Simulation summary

- clean copper (111) surface, reaction W(CO)5* → W(CO)4* + CO* (further dissociation; following W(CO)6 → W(CO)5* + CO*; the grafted W is bonded to four Cu of the surface), 0.88 nm² supercell: transition-state theory on r²SCAN+rVV10 (remark: not checked against measurements) log10 k (k in s⁻¹) at 100 °C 3.5, log10 k (k in s⁻¹) at 200 °C 5.5, log10 k (k in s⁻¹) at 300 °C 6.8, log10 k (k in s⁻¹) at 400 °C 7.7
- Si(110) covered with hydrogen except at the reacting site, band of the antisymmetric Ge-H stretch of GeH3 bonded to Ge (2 modes per cell) at the reacting site after the step GeH4(g) → GeH3* + H* (at two bonded surface atoms (bare Ge and bare Ge)), 1.3 nm² surface cell: PBEsol (remark: the product may have lower forms) harmonic vibrational frequency (intensity-weighted average) 2089 cm^-1
- pristine aluminum (111) substrate, adsorbed product of the step AlMe2* → AlMe* + Me* (earlier: AlMe3 monomer dissociates at its bond to Me), 0.91 nm⁻² coverage: r²SCAN on r²SCAN+rVV10 geometries (remark: the product may have lower forms) work function after adsorption 4.11 eV
- the aqueous cleavage of the Ge-N bond of GeF3-NH2 (a cluster model of the oxidised surface of a nitride of Ge) by OH⁻, 3 further explicit waters, etchant at 1 mol/L, associative path: r²SCAN-D4/SMD//B3LYP-D4 (remark: this method missed its lab check; in ωB97M-V/SMD it lies below a neighboring minimum, so is no barrier from that side) ΔG‡(TS2) with respect to the separated reactants for Ge–O bond formation at 25 °C -70.4 kJ/mol
- cubic GaSb, beryllium–hydrogen defect pair (Be_{Ga}–H_{i}), ground-state configuration in each charge state: r2SCAN (remark: not checked against measurements) lowest principal value of the force dipole tensor at defect charge q = 0 (positive when it dilates the crystal) -1.3 eV, intermediate eigenvalue of the elastic dipole tensor in charge state 0 (positive for lattice expansion) -1.3 eV, largest eigenvalue of the defect force-dipole tensor at charge 0 (positive when the defect expands the lattice) 0.8 eV
- amorphous In-Ga-Zn oxide (In:Ga:Zn = 2:1:2), O atom (bonded to 3 In and 1 Zn; 2.47 Å from the defect) at interstitial H (charge -1; as a hydroxyl; nearest metals In at 2.6 Å, In at 2.6 Å, Zn at 2.8 Å, In at 2.9 Å and Zn at 3.1 Å): r2SCAN (remark: such values missed their lab check; a learned potential made the glass; it may ionize in a larger cell; metals trap two of the electrons, and in HSE06 such forms are almost never as stable as charge +1) electric quadrupole coupling constant C_Q of the O-17 nucleus 2.60 MHz, quadrupolar asymmetry 0.43
- alpha-quartz SiO2, hafnium–hafnium defect pair (Hf_{Si}–Hf_{Si}), charge -1, spin 1/2, about C1 symmetry, nucleus: O with 1 Si at 1.59 Å and 1 Hf at 1.96 Å, 4.62 Å from the atom with the most spin: PBEsol on HSE06 geometries ¹⁷O isotropic hyperfine coupling constant -25.9 MHz, anisotropic ¹⁷O hyperfine coupling constant b (A∥ = a + 2b) -3.32 MHz, CQ(¹⁷O) -2.65 MHz, Voronoi spin population of the atom 0.023 electrons
- amorphous InGaZnO_x (In/Ga/Zn molar ratio 2/1/3), O atom (bonded to 2 In and 2 Zn; 2.78 Å from the defect) at an O vacancy holding one H (charge +1; as H on metal; the missing O was bonded to 2 In and 1 Ga; nearest metals In at 2.1 Å, In at 2.3 Å, Ga at 2.7 Å, Zn at 3.0 Å and Ga at 3.2 Å): LAK on r²SCAN geometries (remark: such values missed their lab check; a learned potential made the glass; includes a lasting rearrangement of the glass) electric quadrupole coupling constant C_Q of the O-17 nucleus 3.06 MHz
- Si (Fd-3m) doped with 0.781 at.% substitutional Cd (3.9×10²⁰ cm⁻³), regularly spaced neutral dopants, constrained to the pristine r2SCAN cell, no SO coupling: r2SCAN (remark: not checked against measurements; its carriers are neither clearly free nor bound) mag. moment/dopant 1.66 μ_B, spin magnetic moment at the Cd site 0.14 μ_B, spin magnetic moment on the atoms coordinating Cd 0.29 μ_B
- the reaction HCOOH* → HCOO* + H* on Ru(10-15) precovered with 1.8 (EtCp) per nm², 1.69 nm² cell: r²SCAN+rVV10//rev-vdW-DF2 (remark: the same calculation in rev-vdW-DF2 missed its lab check on clean surfaces' barriers) reverse activation barrier from the separately adsorbed products 2.09 eV
- reactant complex of the gas-phase abstraction Cu(dmap)2 + CH3 → Cu(CH3N(CH3)CH2C(CH3)O)(dmap) + CH4, singlet; dmap: 1-dimethylamino-2-propoxide: PW6B95-D3(BJ)//ωB97X-D3(BJ) (remark: not checked against measurements) H(298 K) − ΣH(free reactants, 298 K) -48.6 kJ/mol
- interstitial O in amorphous In-Ga oxide (In:Ga = 1:5), at a site where it rests at charge 0 as a peroxide ion, with O bonded to Ga at 2.00 Å, Ga at 2.09 Å, and O bonded to Ga at 1.87 Å, Ga at 1.99 Å: HISS (remark: a learned potential made the glass; not checked against measurements, and a related check on crystals missed; a single hole may be bound too weakly; one site in one model) (2−/−) thermodynamic transition level below the conduction band edge 2.54 eV, (2−/−) thermodynamic transition level above the valence band edge 1.64 eV
- hydroxylated rutile SnO2(110), with 4.7 terminal OH and 4.7 bridging OH per nm², ordered monolayer of the aminosilane C10H17NSi (O-H* + R-SiMe2(NMe2) → O-SiMe2R* + HNMe2, R = phenyl): optB88-vdW on rev-vdW-DF2 geometries (remark: this kind of calculation missed its lab check; sensitive to the slab's thickness) molecular surface concentration (2.33 or 3.11, whichever has the lower energy per molecule) 2.33 molecules/nm²
- Sb2Te3, recoiling Te atom, tetradymite, 3 Sb neighbours, 140 atoms, 0 K, r2SCAN+rVV10 lattice, kick direction [0.93 -1 0.07 0.06], 19° off the nearest bond, impact parameter 1.0 Å at the Sb atom 2.8 Å downstream, one simulation after a 18.8 eV kick: r2SCAN (remark: not checked against measurements) trajectory maximum of E_pot − E_pot(perfect crystal) 11.28 eV
- Ti (#194), Ru on Ti's site at the I2 stacking fault on (0001): r2SCAN (remark: not checked against measurements; a lower structure may be missing) segregation energy at the site closest to the fault plane (negative = bound) 0.006 eV, ΔE_seg (most favorable site near the fault, negative = segregation favored) -0.164 eV
- gas-phase dissociative ionization e⁻ + Nb(SiMe3)Cl4 → Nb(SiMe3)Cl3⁺ + Cl + 2 e⁻: B2GP-PLYP-D3(BJ)//ωB97X-D3(BJ) (remark: not checked against measurements; a ground state's spin is unsure) 0 K thermochemical threshold energy 10.50 eV
- interstitial fluorine in amorphous indium gallium oxide (In:Ga = 1:1), mean over 3 sites with 1 In + 1 Ga around the defect's anion: HSE06 (remark: a learned potential made the glass; not checked against measurements; a lower hop is often missed; one hop doesn't show how mobile it is) minimum F jump barrier, charge state -1 1.15 eV
- fluorinated monoclinic HfO2(-111) surface (18.3 F/nm²), surface Hf atom (bonded to 5 F and 3 O, and to N of the adsorbate; 1.6 Å below the adsorbate-free surface's top heavy atom) beside intact adsorbed N2H4, 0.76 nm⁻² coverage: HSE06 ΔSCF on r²SCAN+rVV10 geometries (remark: its lab check passed, but had no case like this; the surface is metastable, as it has a lower form; its calibration, in a metal, may not carry over; a bond of the surface opens; less sure for a transition metal in a compound) EB(Hf 4f7/2) (adsorbate-free surface E_vac = 0, calibrated to one experimental line) 24.95 eV
- amorphous oxide of In and Zn in the atomic ratio 2:1, O atom (neighbours Zn at 1.98 Å (which has 4 O), Zn at 2.00 Å (4 O), Zn at 2.16 Å (4 O), In at 2.20 Å (5 O); 1.61 Å from the defect) at an O vacancy (charge +2; the missing O was bonded to 1 In and 3 Zn; nearest metals Zn at 1.8 Å, Zn at 2.0 Å, In at 2.7 Å, Zn at 2.7 Å and In at 3.3 Å), 1 eV smearing, energy calibration from the experimental ZnO peak position: r²SCAN with half a core hole (remark: not checked against measurements; a learned potential made the glass) O K-edge XAS peak cross-section (1st of 2 peaks) 1.25 Mb, σ_abs at O K-edge peak 2 of 2 1.09 Mb
- gas-phase dissociation GeCl3(SMe) → GeCl3 + SMe: CCSD(T)//ωB97X-D3(BJ) (remark: not checked against measurements) bond dissociation energy D_0 3.13 eV
- BAs (#216), Cd on B's site at the As core of the 90° Shockley partial, Burgers vector 1/6⟨112⟩, line along ⟨110⟩, glide plane (111), core structure: glide set, with the double-period reconstruction, one defect per 13.5 Å of line: r2SCAN (remark: not checked against measurements) (0/-1) transition level above the bulk valence band maximum for the defect in bulk material 0.16 eV
- α-Al2O3 (#167), chlorine–nitrogen defect pair (Cl_{O}–N_{O}), ground-state configuration in each charge state: r2SCAN (remark: not checked against measurements) ΔV_rel (q = +2, EF = EV) 14.8 Å^3, ΔV_rel (q = +2, EF = EC) 30.7 Å^3, linear strain dependence of the formation energy under in-plane biaxial tension on (001), defect charge +2, Fermi level pinned at the valence band edge -249 meV/%, lowest slope of formation energy vs. tensile strain among defect orientations, uniaxial stress along [100], charge +2, Fermi level at the valence band maximum -113 meV/%, strain coefficient of the formation energy (tension positive) for uniaxial loading along [100] with free lateral relaxation, most positive over orientations, charge +2, Fermi level at EV -57 meV/%
- CH3NC(CH3)NCH2 elimination step Cu(CH3NC(CH3)NCH2)* ⟶ Cu* + CH3NC(CH3)NCH2* on an η2-CuAl(001) slab with mixed Al/Cu termination (lattice axes b < c < a): harmonic transition-state theory on optB88-vdW//rev-vdW-DF2 (remark: the same calculation in rev-vdW-DF2 missed its lab check on barriers) log10 of the forward rate constant in s⁻¹ at 200 °C 7.3, log10 of the forward rate constant in s⁻¹ at 300 °C 8.3, log10 of the forward rate constant in s⁻¹ at 400 °C 9.0, common logarithm of the rate constant of the back reaction in s⁻¹ per site, at 300 °C and unit coverages 5.7
- amorphous InGaZnO_x (In/Ga/Zn molar ratio 4/1/1), Ga atom (bonded to 4 O; 3.79 Å from the defect) at an O vacancy with one H 4.0 Å away (charge -1; as H on metal; the missing O was bonded to 4 In; the metals nearest to the vacant site are In at 1.7 Å, In at 1.9 Å, In at 2.0 Å, Zn at 3.7 Å and Ga at 3.8 Å): HSE06 on r²SCAN geometries (remark: such values missed their lab check; a learned potential made the glass; metals trap two of the electrons, and in HSE06 such forms are almost never as stable as charge +1) gallium-71 quadrupolar coupling C_Q 11.7 MHz
- MoSi2 (I4/mmm), Si vacancy: RPBE + transition-state theory with r²SCAN vibrations (remark: the same calculation in r2SCAN missed its lab check on diffusion in compounds) log10 Dd ∥ c (defect diffusivity in cm²/s, T = 300 °C) -11.3
- AlH(CH3)(ads) on (Al,Co)-terminated CoAl(110) with preadsorbed Al (14.3 nm⁻²), supercell area of 0.91 nm²: RPBE//rev-vdW-DF2 (remark: the same calculation in rev-vdW-DF2 missed its lab check on clean surfaces) formation energy referenced to solid aluminum and CH4 gas 0.23 eV, coverage-induced change in adsorption energy from the clean surface (positive if weaker) 1.35 eV
- Si2N2O (#36), boron–nitrogen defect pair (B_{Si}–N_{O}), charge +1, spin 1/2, about C1 symmetry, nucleus: Si with 4 N at 1.66 to 1.77 Å, 1.75 Å from the atom with the most spin: r²SCAN on HSE06 geometries Voronoi spin population of the atom 0.000 electrons
- reaction ZrCp2Cl2* + AlCl3* → ZrCp2Cl* + AlCl4* on Al-terminated D023-ZrAl3(110): rev-vdW-DF2 (remark: this method puts whole depositions too far uphill) reaction energy with each species adsorbed separately -0.11 eV
- Ge–Ge bond-breaking reaction between water and GeH(GeH3)2-GeH3 (a cluster representing germanium) under aqueous conditions with NH3 as the assisting species, direct reaction in 1 M etchant without forming an adduct, 3 extra explicit solvent waters: PBE0-D3(BJ)/SMD//B3LYP-D4 (remark: this method missed its lab check; the change with temperature is unreliable; ωB97M-V's barriers for Ge and SiGe are far above those from measured etch rates) per-bond log10 TST rate (rate in s⁻¹) for 1 M etchant at T = 80 °C -8.7
- reaction HF + Cd(OH)(SeH)(H2O)2 → CdF(OH)(H2O)2 + SeH2 in aqueous solution, 1 mol dm⁻³ in pure water, undissociated forms, no explicit solvent: PBE0-D3(BJ)/SMD//B3LYP-D4 (remark: checked against only a few measurements; the continuum hydrates HF too weakly) reaction free energy at 25 °C 51.3 kJ/mol
- pristine (111) facet of Pt, ordered monolayer of the phosphonic acid C12H11O3P (R-PO(OH)2 → RPO3H* + ½ H2, R = biphenyl-4-yl), molecular coverage 4.28 nm⁻², 2 per periodic cell: r²SCAN+rVV10 on rev-vdW-DF2 geometries (remark: not checked against measurements) grafting energy per molecule from the vapour onto the ungrafted surface (favourable when negative) -1.73 eV, bare-substrate work function 5.84 eV
- reaction Al(N(CH3)2)3* → Al(N(CH3)2)2* + N(CH3)2* on Al/Cu-terminated θ-CuAl2(101): rev-vdW-DF2 (remark: this method puts whole depositions too far uphill) reaction energy with each species adsorbed separately -0.05 eV